Computed values

PBEsol on HSE06 geometries run on diamond cubic Si, pair made of Sb on a lattice site and the Si self-interstitial, charge 0, spin 1/2, about Cs symmetry, nucleus: Si with 4 Si at 2.30 to 2.36 Å, 3.69 Å from the atom with the most spin, mean of 2 alike finished: spin density integrated over the atom's Voronoi cell = 0.020 electrons